[r2SCAN] In3O4 (space group P-3): ρ_calc = 7.19 g/cm3, decomposition energy (negative if stable) = 58 meV atom⁻¹, E_coh = 4.36 eV/atom, N(EF) = 0.06 per eV per atom
[r2SCAN+D4] Sb2As2Te3 (space group R-3m, no. 166): ρ_calc = 6.43 g/cm3, decomposition energy (negative if stable) = 81 meV atom⁻¹, N(EF) = 0.07 per eV per atom
[r2SCAN+rVV10] Fe2AlSb (space group P-3m1, no. 164): ρ_calc = 6.39 g/cm3
[r2SCAN+rVV10] BiGeRuO7 (space group P1, no. 1): ρ_calc = 6.35 g/cm3, decomposition energy (negative if stable) = 21 meV atom⁻¹, E_coh = 4.63 eV/atom
[r2SCAN] BiF3-type praseodymium trihydride: ρ_calc = 5.79 g/cm3, decomposition energy (negative if stable) = 48 meV atom⁻¹, N(EF) = 0.04 per eV per atom [experiment: density = 5.81 g/cm³ (fcc)]
[r2SCAN] CuGaO (space group C2/m, no. 12): ρ_calc = 7.19 g/cm3, decomposition energy (negative if stable) = 78 meV atom⁻¹, E_coh = 4.32 eV/atom, N(EF) = 0.13 per eV per atom
[r2SCAN+rVV10] Sc2TeO6 (scandium tellurate) (space group P42/mnm, no. 136), ISPIN = 1: ρ_calc = 4.94 g/cm3, E_coh = 5.87 eV/atom
[r2SCAN+rVV10] Cu4(SO4)Te (space group P1, no. 1): ρ_calc = 6.17 g/cm3, decomposition energy (negative if stable) = 62 meV atom⁻¹, E_coh = 4.07 eV/atom, N(EF) = 0.12 per eV per atom
[r2SCAN] BaAg3P (space group I4/mmm, no. 139): ρ_calc = 7.29 g/cm3, decomposition energy (negative if stable) = 172 meV atom⁻¹, E_coh = 3.17 eV/atom, N(EF) = 0.46 per eV per atom
[r2SCAN+rVV10] TiGeO3 (space group R-3, no. 148): ρ_calc = 4.06 g/cm3, decomposition energy (negative if stable) = 115 meV atom⁻¹, E_coh = 5.99 eV/atom
[r2SCAN] TiSnSi (space group P4/nmm): ρ_calc = 5.90 g/cm3, decomposition energy (negative if stable) = 248 meV atom⁻¹, E_coh = 4.49 eV/atom, N(EF) = 0.68 per eV per atom
[r2SCAN+U] ZrTiVO6 (space group P21/c): ρ_calc = 5.05 g/cm3, decomposition energy (negative if stable) = 17 meV atom⁻¹
[HSE06+D3] Cu5TeS4 (space group P-3m1): ρ_calc = 5.39 g/cm3
[r2SCAN+rVV10] TiTa2O7 (space group C2/c, no. 15): ρ_calc = 7.66 g/cm3, E_coh = 7.34 eV/atom
[r2SCAN+rVV10] In3SbS4 (space group P4/mmm, no. 123): ρ_calc = 5.44 g/cm3, decomposition energy (negative if stable) = 258 meV atom⁻¹, E_coh = 3.29 eV/atom, N(EF) = 0.36 per eV per atom
[r2SCAN+rVV10] Ge2WSe7 (space group P2, no. 3): ρ_calc = 5.51 g/cm3, decomposition energy (negative if stable) = 34 meV atom⁻¹, E_coh = 3.87 eV/atom
[r2SCAN+U] Au2RuMoO6 (space group P21/m, no. 11): ρ_calc = 6.91 g/cm3, decomposition energy (negative if stable) = 115 meV atom⁻¹
[r2SCAN+rVV10] Mg3WP4 (space group P-1, no. 2): ρ_calc = 4.14 g/cm3, decomposition energy (negative if stable) = 117 meV atom⁻¹, E_coh = 4.05 eV/atom
[r2SCAN+rVV10] In2SnO2 (space group P-3): ρ_calc = 7.22 g/cm3, decomposition energy (negative if stable) = 72 meV atom⁻¹, E_coh = 4.09 eV/atom, N(EF) = 0.16 per eV per atom
[r2SCAN] AgAl3O5 (space group P-62m, no. 189): ρ_calc = 4.86 g/cm3, decomposition energy (negative if stable) = 81 meV atom⁻¹, E_coh = 5.82 eV/atom
[r2SCAN] CaCoCrVSe6 (space group P-1, no. 2): ρ_calc = 5.21 g/cm3, decomposition energy (negative if stable) = 71 meV atom⁻¹, E_coh = 3.97 eV/atom, N(EF) = 0.14 per eV per atom
[r2SCAN+D4] MoS2 (molybdenum disulfide) (space group P-6m2, no. 187): ρ_calc = 4.47 g/cm3, decomposition energy (negative if stable) = 22 meV atom⁻¹ [experiment: MoS2 (hexagonal, P63/mmc): density = 5060 kg/m³, or 5.06 g/cm³ (298 K)]
[r2SCAN+rVV10] ZrRu2O7 (space group Pnna): ρ_calc = 6.00 g/cm3, decomposition energy (negative if stable) = 78 meV atom⁻¹, E_coh = 5.75 eV/atom
[r2SCAN+U] Zn2Ti2O5 (space group C2/m, no. 12): ρ_calc = 4.72 g/cm3